Simulation summary

formula & symmetry & system & method & remark & result \\
\hline
α-SnO & P4/nmm, No. 129 & $\mathrm{Cl_{i}}$, optimal growth conditions for doping, Cl at -1.82 eV on a chemical-potential scale where the pure element is 0 & r²SCAN+rVV10 with HSE06 band edges + a hydrogenic model with r²SCAN's band mass & an unsure finite-size correction; a lower state may be missing; not converged with the cell's size; not checked against measurements & defect formation energy at the valence band maximum (q = 0) 2.11 eV \\
α-Ge & - & $\mathrm{N_{Ge}}$, spin-polarized, total moment 1 μB at charge state 0 and 0 μB at charge state -1, not the lowest-energy structure but a metastable one at charge state 0 & DD-r²SCAN & such values missed their lab check & energy of the effective phonon mode at charge 0, 1D configuration coordinate for the 0/-1 transition 16 meV; reorganization energy in charge state -1, from the optimized geometry of charge state 0 0.24 eV; HR factor, q = -1, starting at the q = 0 geometry 15; energy of the effective phonon mode at charge -1, 1D configuration coordinate for the 0/-1 transition 16 meV; FWHM at 0 K of the luminescence from electron capture by a centre of charge 0 0.08 eV \\
reaction TiBr(g) → Ti(g) + Br(g) & - & - & ωB97M-V//ωB97X-D3(BJ) & not checked against measurements; includes a large, rough spin-orbit shift; a ground state's spin is unsure & 0 K bond dissociation energy 3.61 eV \\
Mg-doped tetragonal (P42/nmc) Hf$_{0.5}$Zr$_{0.5}$O$_{2}$ with Mg on 9.38% of cation sites and compensating vacancies on 4.69% of O sites & - & fully relaxed Zr$_{15}$Hf$_{14}$Mg$_{3}$O$_{61}$ supercell, one special quasi-random structure & r²SCAN+rVV10 & not checked against measurements & one third of the trace of the optical dielectric tensor 4.74 \\
interstitial O in amorphous InGaZnO$_{4}$ (cooling rate of 3 × 10¹² K/s) & - & at a site where it rests at charge 0 as a peroxide ion, with O bonded to Ga at 1.89 Å, In at 2.19 Å, and O bonded to Zn at 1.96 Å, In at 2.25 Å, Ga at 2.33 Å & HISS & a learned potential made the glass; not checked against measurements, and a related check on crystals missed; a single hole may be bound too weakly; one site in one model & E$_{c}$ − ε(1−/0) 1.26 eV; E$_{c}$ − ε(2−/1−) 1.98 eV; ε(1−/0) − E$_{v}$ 2.30 eV; ε(2−/1−) − E$_{v}$ 1.58 eV \\
Ir(211): cyclo[C(C)CHCHCHCH]* → cyclo[C(C)CCHCHCH]* + H* & - & - & r²SCAN+rVV10//rev-vdW-DF2 & not checked against measurements & reaction energy with each species adsorbed separately -0.24 eV \\
IrAl & Pm-3m, No. 221 & free-standing [100] NW (diameter 1.85 nm), 60-atom Al$_{30}$Ir$_{30}$ repeat unit & PBEsol on rescaled r²SCAN geometries & not checked against measurements & energy per atom relative to the bulk crystal at 0 K 0.462 eV per atom; (E − E$_{bulk}$)/A at 0 K (A the nominal surface area) 2.55 J m⁻² \\
the gas-phase dissociation GaH3(CO) → GaH2(CO) + H & - & - & PBE0-D3(BJ)//ωB97X-D3(BJ) & not checked against measurements & 0 K bond dissociation energy 2.93 eV \\
gas-phase reaction AlMeF2 → AlF2 + Me & - & - & PBE0-D3(BJ) & not checked against measurements & DH_298 (bond dissociation enthalpy) 343.7 kJ/mol; entropy of reaction, ΔS$_{rxn}$ (T = 298 K, P = 1 bar) 153 J/(mol K) \\
polar orthorhombic (Pca21) HfO2 with Al on 12.5% of the cation sites and compensating vacancies on 3.12% of the O sites, with the dopants filling adjacent cation planes in turn, normal to the polar phase's c axis & - & stress-free, Hf28Al4O62 cell, lowest unconstrained path found for polarization reversal in 32 formula units & HSE06 on r²SCAN+rVV10 geometries & - & calculated energy band gap (at the transition state) 5.69 eV \\
Sb in place of one Ni atom 0.5 Å below the Ni/Si-terminated NiSi(111) surface & - & axes b < a < c & rev-vdW-DF2 & a host atom moved far off its site; metastable, as the impurity lies lower away from the site & h_Sb above the clean-surface top atomic plane -0.07 Å; distance of Sb from the ideal lattice position 0.51 Å; nearest Sb–Ni separation 2.63 Å; nearest Sb–Si separation 2.79 Å; QTAIM charge of Sb 0.16 e; maximum relaxation distance of any host atom 1.37 Å \\
Pd$_{3}$Tl$_{2}$Se$_{2}$ & R-3m, No. 166 & after r2SCAN structural relaxation & hybrid DFT (HSE06) & - & (ρ₀λ)_a, constant mean free path 23.4 ×10⁻¹⁶ Ω m²; ρ₀λ product along c (constant mean free path approximation) 27.2 ×10⁻¹⁶ Ω m²; ratio λ/⟨σ⟩ of mean free path to direction-averaged conductivity (constant λ) 24.5 ×10⁻¹⁶ Ω m² \\
the gas-phase protolysis GeH4 + CH3OH → GeH3OCH3 + H2 & - & - & CCSD(T)//ωB97X-D3(BJ) & - & enthalpy of reaction at 298 K -13.3 kJ/mol \\
the second intermediate in the aqueous cleavage of the Si-O bond of SiF3-OSO2OH (a cluster model of SiO2 in sulfuric acid) by HF2⁻ & - & 3 further explicit waters, etchant at 1 mol/L, associative path; at this point: adduct & ωB97M-V/SMD//B3LYP-D4 & - & WBI of the Si–O bond to the leaving group 0.47; net atomic charge of the silicon centre from intrinsic atomic orbitals 1.99 e; q$_{IAO}$(leaving O) -0.95 e \\
a-Al$_{2}$O$_{3}$ functionalized with OH at 7.2 groups/nm² & - & Cl atom (bonded to Si; Cl-Si 2.21 Å; one of 2 alike) of intact adsorbed Si2Cl6, adsorbed at a surface density of 0.90 × 10¹⁴ per cm² & r²SCAN ΔSCF on r²SCAN+rVV10 geometries & its lab check passed, but had no case like this; one small patch, and a learned potential made the glass; the surface is metastable, as it has a lower form; a bond of the surface opens & Cl 2p3/2 BE (vs. E$_{vac}$ of the adsorbate-free surface, one-point calibration to experiment) 203.82 eV \\
wurtzite Al$_{0.67}$Sc$_{0.33}$N alloyed with Y at 8.33% of the cation sites & - & (0001) film, equibiaxial strain +2%, one SQS realization, cell contents Al$_{28}$Sc$_{16}$Y$_{4}$N$_{48}$ & r²SCAN+rVV10 & - & average Bader charge of Al 2.49 e; average Bader charge of Sc 1.89 e; average Bader charge of Y 1.97 e; average Bader charge of N -2.24 e \\